Computed values

1. ScPtRhIn (F-43m): HSE06 volume 17 Å³ per atom
2. AlCu$_2$Ba (C2/m): PBEsol volume 22 Å³ per atom
3. GaCaSr$_2$N$_3$ (P4/mmm): SOGGA volume 18 Å³ per atom
4. Sc$_2$S (P-3m1), +1.2% uniaxial strain along [1-100]: TM volume 21 Å³ per atom
5. Sn2SiGe2 (Cm): BEEF-vdW volume 28 Å³ per atom
6. Ga$_4$YSr (I-4m2): OFR2 volume 22 Å³ per atom
7. InNbTi$_2$ (P4/mmm): SOGGA11 volume 19 Å³ per atom
8. CdMgO$_2$ (R-3m): PBEsol volume 11 Å³ per atom